DFT results

| crystal | space group | case | theory | remark | result | experiment |
|---|---|---|---|---|---|---|
| Janus SnSSe | P3m1 | sheet, 1 layer | r2SCAN+D3(BJ) | doubtful | VBM depth below vacuum 6.36 eV | - |
| HfZrO4 | Pc | Cu substituting for Zr, 1 in 4 | DFT (PBEsol) | - | net spin magnetization integrated over the cell 0.999 μB; largest single-site spin moment (m_max) 0.377 μB | - |
| Sc2InN3 | No. 139 | - | DFT (LDA) | - | lattice parameter along the a axis 3.175 Å; length of lattice vector c 13.58 Å; density ρ 5.987 g cm⁻³; mean nearest-neighbor separation 2.199 Å; average bond length from In to its 6 closest atoms 2.274 Å | - |
| wilkmanite (Ni3Se4) | C2/m | (001) surface, 15.8 Å film | PW91 | - | surface energy σ 0.97 J/m² | - |
| Fe2Co3Cu3 | P4mm | - | PET-OMat-S (machine-learned potential) | - | formation energy from the elements 0.08 eV/atom | - |
| Mg5ZnO6 | C2/m | N substituting for O (next to 5 Mg and 1 Zn), 1 in 12 | DFT (PBE) | - | energy of substitution 5.53 eV | - |
| Ga2BiSe4 | No. 126 | neutral copper at an interstitial site, 28-atom cell, chemical potentials of the pure elements | MACE-MPA-0 (machine-learned potential) | - | formation energy E_f 0.95 eV | - |
| LiFeF4 | No. 65 | (100) face, 9.7 Å thin film | DFT (PBE) | not the ground state | E_vac − EF 8.03 eV | - |
| Ru3Rh | No. 221 | - | PBEsol+D3(BJ)-ATM | - | vt (polycrystal) 4.262 km/s; Debye temperature from elastic constants 595.1 K | - |
| ordered CsCl0.5I0.5 | No. 166 | (10-10) face, 10.1 Å thin film | DFT (LDA) | - | VBM depth below vacuum 5.01 eV | - |
| GeSiO4 | C2 | (001) surface, 6.3 Å film | DFT (PBE) | doubtful: it includes the strain energy of another functional's geometry | surface energy σ 1.22 J/m² | - |
| TiSnSSe3 | No. 6 | scandium dopant on a titanium site, Sc doping level: 25% | SCAN | doubtful | density of states within about 0.4 eV of the Fermi energy 0.259 states/eV per atom | - |
| TiW2CN2 | No. 187 | (11-20) face, 7.2 Å thin film | DFT (r2SCAN) | - | calculated bandgap energy 0.00 eV | - |
| SnGeSi22 | No. 1 | - | PET-OMAD-S (machine-learned potential) | - | longitudinal wave speed cL in a polycrystal 7.329 km/s; vt (polycrystal) 4.145 km/s; Debye temperature from elastic constants 500.6 K | - |
| Ba2SnPbTi4O12 | No. 38 | - | DFT (PBEsol) | - | calculated bandgap energy 1.66 eV | - |
| WMoTe4 | P21/m | - | DFT (LDA) | doubtful: it includes the strain energy of another functional's geometry | formation energy from the elements -0.14 eV/atom | - |
| In4Ga2Se5S | No. 8 | atomically thin sheet, layer count 1 | HSE06@PBE | doubtful | VBM depth below vacuum 6.45 eV | - |
| orthorhombic Sb2Se3 | Pnma | sheet, 1 layer | rev-vdW-DF2 | - | calculated bandgap energy 0.80 eV | bulk Sb2Se3 (orthorhombic, Pnma): band gap = 1.2 eV |
| HfZrTi2O8 | Pmm2 | In substituting for Ti (site 1 of 2), 1 in 4 | DFT (PBE) | - | energy of substitution 6.63 eV | - |
| PdPtGeSi | No. 31 | (100) face, 3.6 Å thin film | DFT (PBEsol) | - | E_vac − EF 4.81 eV | - |
| ZrN | P63/mmc | neutral N vacancy, under +1.5% of biaxial strain in the (0001) plane, 36-atom cell, Zr-rich | PET-OMat-S (machine-learned potential) | - | formation energy E_f -0.16 eV | - |
| Zn3SSeTe | No. 156 | (11-20) face, 6.0 Å thin film | DFT (PBEsol) | - | VBM depth below vacuum 5.58 eV | - |
| AuFeTe2 | P-3m1 | - | PW91 | doubtful | calculated bandgap energy 0.00 eV | - |
| ordered In0.25Ga0.75P0.25Sb0.75 | No. 8 | - | DFT (PBEsol) | - | density of states within about 0.4 eV of the Fermi energy 0.073 states/eV per atom; mixing enthalpy with respect to Cm In4PSb3 and Cm Ga4PSb3 27.22 meV per atom | - |
| Tl4InGa3Se8 | P-42m | - | DFT (PBEsol) | - | hole effective mass (harmonic mean over directions) 0.461 m_0; mixing enthalpy with respect to I4/mcm TlInSe2 and I4/mcm TlGaSe2 3.333 meV per atom | - |
| ordered Hf0.2Zr0.8Se2 | No. 166 | neutral selenium vacancy (site 2 of 5), 45-site supercell | DFT (r2SCAN) | - | density of states within about 0.4 eV of the Fermi energy 0.311 states/eV per atom | - |
| H2InCrO4 | No. 6 | tin dopant on an indium site, substituted fraction x = 1/4 | DFT (PBE) | doubtful: the moment doesn't fit the electron count, so bands are partly filled on this k-mesh | net spin magnetization integrated over the cell 11.67 μB; largest single-site spin moment (m_max) 2.830 μB | - |
| molysite (FeCl3) | R-3 | - | DFT (LDA) | not the ground state | largest single-site spin moment (m_max) 3.664 μB | ordered moment = 4.3 μB (for Fe, 4.2 K) |
| zinc-blende AlAs | F-43m | (110) surface, 10.1 Å film | DFT (PBE) | - | VBM depth below vacuum 5.32 eV | AlAs (F-43m): ionisation energy = 6 eV |
| W2Mo | No. 12 | (100) face, 14.3 Å thin film | DFT (PBE) | - | E_vac − EF 4.04 eV | - |
| ordered Cd0.5Zn0.5Te | No. 160 | (11-20) face, 8.9 Å thin film | PBE0@PBE | - | calculated direct band gap 3.097 eV | - |
| Nb2VN3 | P-6m2 | neutral N vacancy (next to 3 Nb and 3 V), 24-atom cell, from the pure elements | PET-OMat-S (machine-learned potential) | - | formation energy E_f 3.39 eV | - |